Calculated properties

## surface reaction Si2H6* → SiH3SiH2* + H* over Mo(110) in the presence of 2.3 adsorbed acac groups per nm², 1.75 nm² cell, acac: acetylacetonate
harmonic transition-state theory on rev-vdW-DF2 results
remark: this method missed its lab check on clean surfaces' barriers; the layer has a lower arrangement that the search missed; further bonds break past the saddle
log10 of the reaction probability per collision from the gas (300 °C, if the layer doesn't block it): 0.0

## reaction Ru(Me-amd)2(CO)2* → Ru(Me-amd)2(CO)* + CO* on Ru(10-15) precovered with 5.9 CH3 per nm², 1.69 nm² cell, Me-amd: N,N'-dimethylacetamidinate
harmonic transition-state theory on optB88-vdW//rev-vdW-DF2 results
remark: the same calculation in rev-vdW-DF2 missed its lab check on clean surfaces' barriers; the saddle has no imaginary mode on a rigid slab; the layer rearranges into a higher form than its reference, and a lower one may exist; the search may have missed a lower arrangement of the layer; may be too fast, as any rise to the separated fragments isn't counted
log10 of the reaction probability per collision from the gas (300 °C, if the layer doesn't block it): -0.5